First-principles data

perovskite GdScO3, (111) film at 0% biaxial strain, space group P21/c by r²SCAN+rVV10 (remark: not checked against measurements; functionals give different space groups; 4f levels left out) -> normalised weight w_O at the valence band edge 0.95, normalised weight w_Sc at the conduction band edge 0.78, normalised weight w_Gd at the conduction band edge 0.13, normalised weight w_O at the conduction band edge 0.08
a (001) superlattice of rock-salt MgO and ZnO, 1 and 1 cation planes in turn, stress-free, space group P4/mmm by r²SCAN+rVV10 (remark: not checked against measurements) -> normalised weight w_O at the valence band edge 0.68, normalised weight w_Zn at the valence band edge 0.32, normalised weight w_Zn at the conduction band edge 0.60, normalised weight w_O at the conduction band edge 0.35, normalised weight w_Mg at the conduction band edge 0.05
perovskite SrZrO3 with 1 Sc for Zr and 1 Nb for Zr in 8 formula units, lowest arrangement found, stress-free, space group P-1 by r²SCAN+rVV10 (remark: not checked against measurements) -> normalised weight w_O at the valence band edge 0.94, normalised weight w_Nb at the conduction band edge 0.56, normalised weight w_Zr at the conduction band edge 0.29, normalised weight w_O at the conduction band edge 0.12